Computed values

formula & space group & system & functional & remark & result \\
\hline
KTaO3 & C2/m & Ti substituting for Ta (5-fold site), 12.5% Ti & TM & - & net spin magnetic moment per cell 1 Bohr magnetons; maximum site-projected spin moment 0.213 Bohr magnetons \\
LiNbO3-type MgTiO3 & R3c & In substituting for Ti, 1 in 8 & HLE17 & - & net spin magnetic moment per cell 1 Bohr magnetons; maximum site-projected spin moment 0.163 Bohr magnetons \\
yttrium indium aluminum nitride (Y$_{2}$In$_{3}$Al$_{3}$N$_{8}$) & P$\bar{4}$ & neutral missing In atom (v$_{\mathrm{In}}$) (site 1 of 2), 32-atom supercell & GGA-PBEsol & - & net spin magnetic moment per cell 1 Bohr magnetons; maximum site-projected spin moment 0.353 Bohr magnetons \\
Mg$_{3}$Cd$_{3}$S$_{5}$Se & Pm & Ag substitutional on Mg (Ag$_{\mathrm{Mg}}$) (site 3 of 3), 1/6 substitution & r²SCAN & doubtful: the moment doesn't fit the electron count, so bands are partly filled on this k-mesh & net spin magnetic moment per cell 0.704 Bohr magnetons; maximum site-projected spin moment 0.159 Bohr magnetons \\
GaS & R-3m & Ti substituting for Ga, 12.5% Ti & HSE06+D3(BJ) & - & net spin magnetic moment per cell 1 Bohr magnetons; maximum site-projected spin moment 0.800 Bohr magnetons \\
cubic double perovskite strontium aluminum tantalate & - & Pd substitutional on Ta (Pd$_{\mathrm{Ta}}$), 1/4 substitution & LDA & doubtful: the moment doesn't fit the electron count, so bands are partly filled on this k-mesh & net spin magnetic moment per cell 0.518 Bohr magnetons; maximum site-projected spin moment 0.109 Bohr magnetons \\
copper rhodium fluoride (CuRhF$_{6}$) & R$\bar{3}$ & Bi substitutional on Rh (Bi$_{\mathrm{Rh}}$), 1/4 substitution & r²SCAN & - & net spin magnetic moment per cell 8 Bohr magnetons; maximum site-projected spin moment 0.938 Bohr magnetons \\
Sr$_{3}$VSi$_{2}$O$_{8}$ & P$\bar{3}$m1 & neutral missing Sr atom (Va$_{\mathrm{Sr}}$) (23-fold site), 42-atom supercell & CAM-B3LYP & - & net spin magnetic moment per cell 7 Bohr magnetons \\
lithium niobium oxide (Li$_{5}$NbO$_{5}$) & C2/c & neutral missing Nb atom (v$_{\mathrm{Nb}}$), 44-atom supercell & r²SCAN+D3(BJ) & - & net spin magnetic moment per cell 3 Bohr magnetons; maximum site-projected spin moment 0.727 Bohr magnetons \\
Mg3MnN3 & P-3 & neutral H interstitial, 42-atom cell & LDA & - & net spin magnetic moment per cell 1 Bohr magnetons; maximum site-projected spin moment 2.208 Bohr magnetons \\
gallium aluminum phosphide (GaAlP$_{2}$) & C2 & Mg substitutional on Al (Mg$_{\mathrm{Al}}$) (site 2 of 4), 1/8 substitution & r²SCAN+rVV10 & doubtful & net spin magnetic moment per cell 0.128 Bohr magnetons; maximum site-projected spin moment 0.032 Bohr magnetons \\
LaPO4 & P6222 & Ge substituting for P, 1 in 6 & r²SCAN+D3(BJ) & - & net spin magnetic moment per cell 1 Bohr magnetons; maximum site-projected spin moment 0.121 Bohr magnetons \\
MgFeCr3AlO8 & R3m & N substituting for O (next to 3 Cr and 1 Fe), 1 in 16 & r²SCAN & not the ground state & net spin magnetic moment per cell 27 Bohr magnetons \\
tetragonal zircon bismuth vanadate & - & Pt substitutional on vanadium (Pt$_{\mathrm{V}}$), 1/6 substitution & GGA-PBEsol & - & net spin magnetic moment per cell 1 Bohr magnetons; maximum site-projected spin moment 0.269 Bohr magnetons \\
Rb$_{2}$NaAsF$_{6}$ & Fm$\bar{3}$m & neutral missing Na atom (v$_{\mathrm{Na}}$), 40-atom supercell & r²SCAN & - & net spin magnetic moment per cell 1 Bohr magnetons; maximum site-projected spin moment 0.084 Bohr magnetons \\
Al$_{6}$PAs$_{3}$Sb$_{2}$ & Pm & neutral missing As atom (v$_{\mathrm{As}}$) (site 2 of 3), 24-atom supercell & TASK & doubtful & net spin magnetic moment per cell 0.325 Bohr magnetons; maximum site-projected spin moment 0.037 Bohr magnetons \\
rubidium lithium tin fluoride (RbLiSnF$_{6}$) & P312 & neutral missing F atom (v$_{\mathrm{F}}$), 27-atom supercell & r²SCAN & - & net spin magnetic moment per cell 1 Bohr magnetons \\
Na$_{5}$CuO$_{2}$Te & P4/mmm & neutral missing Na atom (v$_{\mathrm{Na}}$) (14-fold site), 36-atom supercell & r²SCAN & - & net spin magnetic moment per cell 1 Bohr magnetons; maximum site-projected spin moment 0.132 Bohr magnetons \\
α-ferrous sulfate & - & neutral missing Fe atom (v$_{\mathrm{Fe}}$), 36-atom supercell & HSE & - & net spin magnetic moment per cell 22 Bohr magnetons; maximum site-projected spin moment 4.189 Bohr magnetons \\
YHBrI & R3m & neutral Y self-interstitial (Y$_{\mathrm{i}}$), 28-atom supercell & optB88-vdW & - & net spin magnetic moment per cell 1.093 Bohr magnetons; maximum site-projected spin moment 0.401 Bohr magnetons \\
strontium rhodium cobalt oxide (SrRhCoO$_{6}$) & P312 & neutral Co self-interstitial (Co$_{\mathrm{i}}$), 27-atom supercell & HISS & - & net spin magnetic moment per cell 3 Bohr magnetons; maximum site-projected spin moment 0.487 Bohr magnetons \\
Y4Rh & I-42d & Pd substituting for Rh, 1 in 6 & GGA-PBEsol & doubtful & net spin magnetic moment per cell 0.052 Bohr magnetons \\
GeSb2Te4 & R3m & Fe substituting for Ge, 1 in 4 & rev-vdW-DF2 & doubtful & net spin magnetic moment per cell 3.997 Bohr magnetons; maximum site-projected spin moment 3.002 Bohr magnetons \\
barium iridium nickel oxide (Ba$_{2}$IrNiO$_{6}$) & Fm$\bar{3}$m & Co substitutional on Ni (Co$_{\mathrm{Ni}}$), 1/4 substitution & r²SCAN & doubtful: two programs disagree under PBEsol & net spin magnetic moment per cell 21 Bohr magnetons; maximum site-projected spin moment 2.836 Bohr magnetons \\
Ca$_{4}$Sn$_{3}$GeN$_{8}$ & R$\bar{3}$m & neutral missing Ca atom (v$_{\mathrm{Ca}}$) (site 2 of 2), 32-atom supercell & DD-RSH-CAM & - & net spin magnetic moment per cell 2 Bohr magnetons; maximum site-projected spin moment 0.290 Bohr magnetons \\
lanthanum cobalt aluminum oxide (La$_{2}$CoAlO$_{6}$) & R$\bar{3}$ & Mg substitutional on Co (Mg$_{\mathrm{Co}}$), 1/4 substitution & r²SCAN+rVV10 & - & net spin magnetic moment per cell 13 Bohr magnetons; maximum site-projected spin moment 3.127 Bohr magnetons \\
RhAgP2O8 & P-1 & neutral Ag-on-P antisite, 36-atom cell & HISS & - & net spin magnetic moment per cell 2 Bohr magnetons; maximum site-projected spin moment 0.875 Bohr magnetons \\
15R-SiC & R3m & Pt substituting for Si (site 4 of 5), 1 in 35 & r²SCAN+D3(BJ)-ATM & - & net spin magnetic moment per cell 2 Bohr magnetons; maximum site-projected spin moment 0.436 Bohr magnetons \\
calcium aluminum telluride (CaAl$_{2}$Te$_{4}$) & I422 & Sb substitutional on Te (Sb$_{\mathrm{Te}}$), 1/16 substitution & r²SCAN & - & net spin magnetic moment per cell 0.999 Bohr magnetons; maximum site-projected spin moment 0.281 Bohr magnetons \\
cubic double perovskite strontium aluminum niobate & - & Ta substitutional on Sr (Ta$_{\mathrm{Sr}}$), 1/8 substitution & TASK & - & net spin magnetic moment per cell 0.993 Bohr magnetons; maximum site-projected spin moment 0.719 Bohr magnetons \\
Ga$_{3}$AlP$_{3}$As & Pmm2 & neutral missing As atom (v$_{\mathrm{As}}$), 32-atom supercell & r²SCAN & - & net spin magnetic moment per cell 0.979 Bohr magnetons; maximum site-projected spin moment 0.098 Bohr magnetons \\
zinc aluminate spinel & Fd$\bar{3}$m & Re substitutional on Zn (Re$_{\mathrm{Zn}}$), 1/8 substitution & PBEsol+SOC & doubtful: the moment doesn't fit the electron count, so bands are partly filled on this k-mesh & net spin magnetic moment per cell 4.655 Bohr magnetons; maximum site-projected spin moment 3.439 Bohr magnetons; maximum on-site orbital magnetic moment (absolute value) 0.152 Bohr magnetons \\